Within r²SCAN, Al3As2Sb [Cm] (+2% (001) biaxial strain) (remark: doubtful) is found to have a hole mass (harmonic mean over directions) of 0.243 m_e.
Within LDA, Pb2CaI6 [P3m1] (+1.5% biaxial strain in the (0001) plane) is found to have a hole mass (harmonic mean over directions) of 0.676 m_e, an energy relative to the unstrained cell of 1.547 meV/atom and a mean in-plane stress, positive in tension of 0.430 GPa.
Within GGA-PBE, goethite (HFeO2) (+3% (010) biaxial strain) (remark: doubtful) is found to have a hole mass (harmonic mean over directions) of 1.639 m_e.
half-Heusler ZrCoSb was studied in TASK, where its hole mass (harmonic mean over directions) equals 1.098 m_e.
Within TASK, antifluorite potassium bromoplatinate (strained +1.2% in shear between [110] and [001]) is found to have a hole mass (harmonic mean over directions) of 1.219 m_e.
Ba2TiSnO6 [Amm2] was studied in r²SCAN (remark: doubtful), where its hole mass (harmonic mean over directions) equals 1.168 m_e.
Ge3SiO8 [P2/m] was studied in optB86b-vdW, where its hole mass (harmonic mean over directions) equals 1.299 m_e.
Within LDA, ScCu2GaO4 [P312] (+3% biaxial strain in the (0001) plane) (remark: doubtful) is found to have a hole mass (harmonic mean over directions) of 2.764 m_e.
Within LDA, LiLaHfTiO6 [F-43m] (at 10 GPa) (remark: doubtful) is found to have a hole mass (harmonic mean over directions) of 1.391 m_e.
Within r²SCAN, thortveitite-type magnesium diarsenate is found to have a hole mass (harmonic mean over directions) of 1.419 m_e.
Within GGA-PBEsol, LiAlHf2O6 [Pmm2] (remark: doubtful: two programs disagree under PBEsol) is found to have a hole mass (harmonic mean over directions) of 1.807 m_e.
A sheet of InBr3 was studied in r²SCAN (remark: doubtful), where its hole mass (harmonic mean over directions) equals 1.020 m_e.